Computed values

r2SCAN meta-GGA run on W_In-H complex near the a-HfO₂/a-In₃GaZn₂O₈ interface, distance from interface 1 into the amorphous In₃GaZn₂O₈: 1.3 Å (remark: one site in one model; its depth differs with its charge; this method missed its lab check) finished: equilibrium O-H bond length, charge state +4 = 0.972 Å, harmonic O-H stretch wavenumber, charge state +4 = 3572 cm^-1, O-H stretching-mode wavenumber including anharmonicity, charge state +4 = 3325 cm^-1, harmonic O–²H stretching frequency, charge state +4 = 2600 cm^-1, anharmonic O-D stretch wavenumber at charge state +4 = 2470 cm^-1
r2SCAN meta-GGA run on Ga dangling bond (backed by three As) with added OH near the interface of Al2O3 on In0.5Ga0.5As(110), 0.8 Å deep in In₀.₅Ga₀.₅As from interface 2, the bottom (110) face of In₀.₅Ga₀.₅As in contact with Al₂O₃ (remark: one site in one model; the passivant also bonds to other atoms; this method missed its lab check) finished: equilibrium O-H bond length, charge state 0 = 0.992 Å, harmonic O-H stretch wavenumber, charge state 0 = 3217 cm^-1, O-H stretching-mode wavenumber including anharmonicity, charge state 0 = 2887 cm^-1, harmonic O–²H stretching frequency, charge state 0 = 2342 cm^-1, anharmonic O-D stretch wavenumber at charge state 0 = 2170 cm^-1
r2SCAN meta-GGA run on Al on Ga's site with added H near the interface of amorphous SiO2 on amorphous InGaZnO4 (model 2), 4.1 Å into the amorphous InGaZnO4 from interface 1 (remark: one site in one model; this method missed its lab check) finished: equilibrium O-H bond length, charge state +1 = 0.983 Å, harmonic O-H stretch wavenumber, charge state +1 = 3455 cm^-1, O-H stretching-mode wavenumber including anharmonicity, charge state +1 = 3233 cm^-1, harmonic O–²H stretching frequency, charge state +1 = 2515 cm^-1, anharmonic O-D stretch wavenumber at charge state +1 = 2397 cm^-1
r2SCAN meta-GGA run on an O vacancy with added 2 H near the interface of amorphous Al2O3 on bixbyite In2O3(001), 0.1 Å into the amorphous Al2O3 from interface 1 (remark: one site in one model; the passivant doesn't stay bonded at the defect; the defect moves or rebonds away from this site; this method missed its lab check) finished: equilibrium O-H bond length, charge state +4 = 1.003 Å, harmonic O-H stretch wavenumber, charge state +4 = 2990 cm^-1, O-H stretching-mode wavenumber including anharmonicity, charge state +4 = 2567 cm^-1, harmonic O–²H stretching frequency, charge state +4 = 2177 cm^-1, anharmonic O-D stretch wavenumber at charge state +4 = 1961 cm^-1
r2SCAN meta-GGA run on W_In-H complex near the a-Al₂O₃/a-In₃GaZn₂O₈ interface, distance from interface 1 into the amorphous In₃GaZn₂O₈: 0.3 Å (remark: one site in one model; this method missed its lab check) finished: equilibrium O-H bond length, charge state +4 = 0.967 Å, harmonic O-H stretch wavenumber, charge state +4 = 3690 cm^-1, O-H stretching-mode wavenumber including anharmonicity, charge state +4 = 3494 cm^-1, harmonic O–²H stretching frequency, charge state +4 = 2686 cm^-1, anharmonic O-D stretch wavenumber at charge state +4 = 2582 cm^-1
r2SCAN meta-GGA run on O-deficient site (V_O) with 2 H added, close to the a-Al₂O₃/a-InGaZnO₄ interface, distance from interface 2 into the amorphous Al₂O₃: 1.4 Å (remark: one site in one model; the passivant doesn't stay bonded at the defect; this method missed its lab check) finished: equilibrium O-H bond length, charge state +4 = 1.003 Å, harmonic O-H stretch wavenumber, charge state +4 = 2913 cm^-1, O-H stretching-mode wavenumber including anharmonicity, charge state +4 = 2434 cm^-1, harmonic O–²H stretching frequency, charge state +4 = 2121 cm^-1, anharmonic O-D stretch wavenumber at charge state +4 = 1878 cm^-1
r2SCAN meta-GGA run on Sn_Zn-H complex near the a-Al₂O₃/a-InGaZn₄O₇ interface, distance from interface 1 into the amorphous InGaZn₄O₇: 6.8 Å (remark: one site in one model; this method missed its lab check) finished: equilibrium O-H bond length, charge state +3 = 0.969 Å, harmonic O-H stretch wavenumber, charge state +3 = 3697 cm^-1, O-H stretching-mode wavenumber including anharmonicity, charge state +3 = 3519 cm^-1, harmonic O–²H stretching frequency, charge state +3 = 2692 cm^-1, anharmonic O-D stretch wavenumber at charge state +3 = 2596 cm^-1
r2SCAN meta-GGA run on substitutional hydrogen on an oxygen site, H_O, in amorphous indium gallium zinc oxide (In:Ga:Zn = 1:4:1), 0 charge state, Ga–OH–In hydroxyl, d(Ga–O) = 1.94 Å, d(In–O) = 2.28 Å, d(H···O) = 2.48 Å to the next O (remark: a learned potential made the glass) finished: bond length d(O-H) = 0.966 Å, H Bader charge = 0.57 e
r2SCAN meta-GGA run on Ga_In-H complex near the a-HfO₂/a-In₂O₃ interface, distance from interface 1 into the amorphous In₂O₃: 3.1 Å (remark: one site in one model; this method missed its lab check) finished: equilibrium O-H bond length, charge state +3 = 0.985 Å, harmonic O-H stretch wavenumber, charge state +3 = 3369 cm^-1, O-H stretching-mode wavenumber including anharmonicity, charge state +3 = 3094 cm^-1, harmonic O–²H stretching frequency, charge state +3 = 2453 cm^-1, anharmonic O-D stretch wavenumber at charge state +3 = 2308 cm^-1
r2SCAN meta-GGA run on O dangling bond (backed by one Si) with added H near the interface of SiO2 on Si(001) (model 4), distance from interface 2 into the amorphous SiO₂: 3.1 Å (remark: one site in one model; this method missed its lab check) finished: equilibrium O-H bond length, charge state 0 = 0.961 Å, harmonic O-H stretch wavenumber, charge state 0 = 3833 cm^-1, O-H stretching-mode wavenumber including anharmonicity, charge state 0 = 3664 cm^-1, harmonic O–²H stretching frequency, charge state 0 = 2791 cm^-1, anharmonic O-D stretch wavenumber at charge state 0 = 2700 cm^-1
ωB97X-D3(BJ) run on gaseous Hmmp, name: 1-methoxy-2-methyl-2-propanol finished: bond distance d(O–H) = 0.967 Å